Computed values

We ran DFT-r2SCAN on Al₂Ag₉Ca₃ [Immm] and found that its Im ε_inter at ħω = 3 eV is 3.0 and its Im ε_inter at ħω = 5 eV is 4.7.
When CuLaAsF [P4/nmm] is calculated with DFT-r2SCAN, the magnitude of e²qQ/h at the Cu site is 1.39 MHz, the position of the highest-frequency peak in the copper NQR spectrum is 0.693 MHz, the electric field gradient V_zz at As is 2.39 ×10²¹ V/m², the η of the EFG at As is 0.00, the magnitude of e²qQ/h at the As site is 18.0 MHz and the position of the highest-frequency peak in the arsenic NQR spectrum is 8.98 MHz.
We ran DFT-HSE06 on MoSn₂TlF₈ [P1̄] and found that its theoretical band gap is 2.69 eV.
We ran r2SCAN+rVV10 on Rb3ScPu2S6 [C2/m] and found that its effective mass of electrons along the crystallographic b axis is 14 mₑ.
When MgGe2Te3 [Immm] is calculated with r2SCAN+rVV10, the energy separation ΔE to the next valence band is 1.01 eV.
When ordered Hg₀.₇₅Zn₀.₂₅Se [I4̄2m] is calculated with r2SCAN+rVV10, the C11 is 66.8 GPa, the C12 is 48.6 GPa, the C13 is 50.2 GPa, the C33 is 67.9 GPa, the C44 is 22.2 GPa and the C66 is 24.0 GPa.
When BeHBr [Cmc2₁] is calculated with r2SCAN+rVV10, the magnitude of e²qQ/h at the H site is 0.105 MHz, the position of the highest-frequency peak in the hydrogen NQR spectrum is 0.086 MHz, the electric field gradient V_zz at Br is -23.0 ×10²¹ V/m², the η of the EFG at Br is 0.72, the magnitude of e²qQ/h at the Br site is 172 MHz and the position of the highest-frequency peak in the bromine NQR spectrum is 93.2 MHz.
When Al₂ZnCuIr₂Zr₃ [Amm2] is calculated with DFT-r2SCAN, the C44 is 78.7 GPa, the C55 is 98.8 GPa and the C66 is 100 GPa.
We ran DFT-r2SCAN on SrCa2Au2 [Cmc21] and found that its energy width ΔE of the hyperbolic window is 0.00 eV and its avg. Im ε_inter for λ from 800 to 2500 nm is 36.
We ran r2SCAN shifted to the HSE06 gap on Ca2RuO4 [Pbca] and found that its n_a(589 nm) is 3.58, its refractive index along the b axis at 589 nm is 3.64 and its refractive index at 589 nm for light polarized along c is 2.44.
When AlGa₉In₂ [P4/mmm] is calculated with DFT-r2SCAN, the CIE 1976 lightness is 96, the a* value is 0.00, the CIELAB yellow-blue coordinate b* is 0.00 and the chroma (C*_ab) is 0.00.
We ran r2SCAN+rVV10 on C₃₀H₃₅N₃O₄ [P1] and found that its C 2p PDOS per atom integrated over occupied states is 2.8, its normalized first moment of the occupied C 2p projected density of states about the VBM is -5.24 eV, its H 1s PDOS per atom integrated over occupied states is 0.7, its normalized first moment of the occupied H 1s projected density of states about the VBM is -5.79 eV, its O 2p PDOS per atom integrated over occupied states is 4.5 and its normalized first moment of the occupied O 2p projected density of states about the VBM is -4.44 eV.
When Mg₂CaRb₃Br₉ [P3̄m1] is calculated with r2SCAN+rVV10, the Rb 4p PDOS per atom integrated over occupied states is 6.0, the normalized first moment of the occupied Rb 4p projected density of states about the VBM is -9.43 eV, the Br 4p PDOS per atom integrated over occupied states is 5.8 and the normalized first moment of the occupied Br 4p projected density of states about the VBM is -1.39 eV.
When Ga₂Ca₂Sr [C2/m] is calculated with DFT-r2SCAN, the net magnetization is 0.05 μ_B/atom.
When Pt₁₂Ni₆Fe [R3̄] is calculated with DFT-r2SCAN, the Fe 3d PDOS per atom integrated over occupied states is 6.4, the occupied Fe 3d band center relative to the Fermi level is -3.79 eV, the Ni 3d PDOS per atom integrated over occupied states is 8.7, the occupied Ni 3d band center relative to the Fermi level is -2.12 eV, the Pt 5d PDOS per atom integrated over occupied states is 9.0 and the occupied Pt 5d band center relative to the Fermi level is -3.61 eV.
When La8Ag2Al [C2/m] is calculated with DFT-r2SCAN, the ħω_p is 2.49 eV, the root mean square (RMS) electron velocity on the Fermi surface is 2.84 ×10⁵ m/s, the ρ·λ is 23.9 ×10⁻¹⁶ Ω m², the ħω_p,min is 2.17 eV, the largest principal value of ω_p is 2.65 eV and the product of resistivity and electron mean free path along the most favourable axis is 21.8 ×10⁻¹⁶ Ω m².